crystal & symmetry & case & method & remark & result \\
\hline
magnesium monoxide & No. 225 & C dopant on an O site, charge +2, spin 1, about C2v symmetry, nucleus: O with 6 Mg at 2.09 to 2.16 Å, 2.78 Å from the atom with the most spin, mean of 4 alike & DD-PBE0 on HSE06 geometries & this charge is never the stable one; the sign means little, as η is near 1 & quadrupole coupling eQVzz/h of ¹⁷O 0.96 MHz \\
gas-phase dissociation AlCl(NMe2)⁺ → Al(NMe2)⁺ + Cl & - & - & ωB97M-V//ωB97X-D3(BJ) & not checked against measurements & dissociation energy at 0 K 3.91 eV \\
vacancy-compensated Dy-doped HfO2 in the antipolar Pbca structure, 12.5% Dy on cation sites, 3.12% V_O on O sites & - & σ = 0, single SQS configuration, Hf28Dy4O62 & r2SCAN & not checked against measurements & energy relative to the polar Pca21 phase -2.7 meV per formula unit \\
surface reaction CH3C(C)CH_ads → CH3CC_ads + CH_ads over W(110) & - & - & rev-vdW-DF2 & - & C-C distance in the transition state (breaking bond) 1.84 Å; magnitude of the transition state's imaginary frequency (rigid slab) 363 cm-1; net Bader charge on the adsorbate in the transition state -1.95 e; zero-point correction to the forward barrier -0.05 eV \\